Calculations on a silicon-for-aluminum substitution (Si_Al) in Ga4AlSb5 (R3m, No. 160) with r2SCAN+rVV10 with HSE06 band edges yield an ε(0/+1) − Ev of 0.96 eV and an Ec − ε(0/+1) of 0.00 eV.

With r2SCAN, we obtain for a zinc-for-indium substitution adjacent to a nitrogen-for-phosphorus substitution (Zn_In–N_P) in ZB InP (remark: at or just beyond a band edge in HSE06) an ε(−1/0) − Ev of -0.38 eV.

With DD-RSH-CAM, we obtain for O on N's site in Ba2NH (R-3m) (remark: further charges may be stable) an ε(0/+1) − Ev of 2.41 eV and an Ec − ε(0/+1) of 0.00 eV.

Calculations on Hf on Y's site in Y2(CN2)3 (R-3c) with DD-RSH-CAM (remark: further charges may be stable) yield an ε(−1/+1) − Ev of 5.29 eV, an Ec − ε(−1/+1) of 1.46 eV, an ε(−3/−1) − Ev of 6.13 eV and an Ec − ε(−3/−1) of 0.62 eV.

With PBE0, we obtain for an yttrium-for-hafnium substitution adjacent to an aluminum-for-zirconium substitution (Y_Hf–Al_Zr) in HfZrO4 (Pc, No. 7) (ordered arrangement of the alloy atoms) an ε(−2/0) − Ev of 1.87 eV.

Calculations on a fluorine-for-sulfur substitution (F_S) in RbPaS3 (Pm-3m, No. 221) with r2SCAN+rVV10 with HSE06 band edges yield an ε(0/+1) − Ev of 1.51 eV and an Ec − ε(0/+1) of 0.62 eV.

With r2SCAN+rVV10 with HSE06 band edges, we obtain for Sn on Ag's site in Ag2SnTeS2 (Imm2) (remark: further charges may be stable) an ε(0/+1) − Ev of 0.93 eV and an Ec − ε(0/+1) of 0.01 eV.

Calculations on a sulfur-for-bromine substitution (S_Br) in PrOBr (P4/nmm, No. 129) with HSE06 (remark: 4f levels left out) yield an ε(+2/+3) − Ev of 0.27 eV, an Ec − ε(+2/+3) of 5.26 eV, an ε(+1/+2) − Ev of 0.75 eV, an Ec − ε(+1/+2) of 4.77 eV, an ε(0/+1) − Ev of 1.67 eV and an Ec − ε(0/+1) of 3.86 eV.

With HSE06, we obtain for antisite cobalt on the magnesium sublattice (Co_Mg) in MgCoBO4 (Pnma, No. 62) an ε(0/+1) − Ev of 1.31 eV, an Ec − ε(0/+1) of 3.09 eV, an ε(−1/0) − Ev of 4.23 eV and an Ec − ε(−1/0) of 0.18 eV.

With r2SCAN+rVV10 with HSE06 band edges, we obtain for a vacancy on the cadmium sublattice (V_Cd) in CdGa4Sb4Se (R3m, No. 160) an ε(−1/0) − Ev of 0.03 eV, an Ec − ε(−1/0) of 0.77 eV, an ε(−2/−1) − Ev of 0.11 eV and an Ec − ε(−2/−1) of 0.69 eV.

With HSE06, we obtain for Mg on Bi's site in bismuthinite (Bi2S3) (Pnma) (site 4c at 0.34 0.25 0.97) an ε(−1/+1) − Ev of 0.74 eV and an Ec − ε(−1/+1) of 1.24 eV.

With HSE06, we obtain for F on S's site in beta-SnS (Cmcm) (remark: By its imaginary polar vibration the perfect crystal would distort at 0 K, and these numbers are for the undistorted form) an ε(0/+1) − Ev of 0.57 eV and an Ec − ε(0/+1) of 0.00 eV.

With r2SCAN with HSE06 band edges, we obtain for a silicon-for-gallium substitution (Si_Ga) in CuGaOS (P2_1/c, No. 14) an ε(0/+1) − Ev of 1.31 eV and an Ec − ε(0/+1) of 0.03 eV.

Calculations on a tungsten-for-niobium substitution (W_Nb) in R-Nb2O5 with HSE06 (remark: further charges may be stable) yield an ε(0/+1) − Ev of 3.31 eV and an Ec − ε(0/+1) of 0.50 eV.

With r2SCAN with HSE06 band edges, we obtain for antisite antimony on the aluminum sublattice (Sb_Al) in Al8SbAs7 (F-43m, No. 216) (site multiplicity 16, Wyckoff letter e, coordinates 0.62 0.62 0.62) (remark: further charges may be stable) an ε(+1/+2) − Ev of 0.51 eV, an Ec − ε(+1/+2) of 1.15 eV, an ε(0/+1) − Ev of 1.02 eV and an Ec − ε(0/+1) of 0.63 eV.

With HSE06, we obtain for N on Te's site in Cu2MgSiTe3S (Cm) (site 4b at 0.13 0.24 0.74) (remark: further charges may be stable) an ε(−1/0) − Ev of 0.09 eV and an Ec − ε(−1/0) of 1.62 eV.